DFT results

PBEsol gives SnGeSi6O16 (C2) ((010)-plane biaxial strain: +1%) a cell volume per atom of 15.4 Å³ per atom.